Calculated properties

Compound, Symmetry, System, Functional, "Defect's formation energy in mid-gap, under the growth that favours it [eV]"
ordered Cd0.25Zn0.75Se, P-43m, substitutional P on the Se site (PSe), "the study of a defect (r2SCAN, against HSE06's band edges, with one trapped carrier's self-interaction removed)", 0.63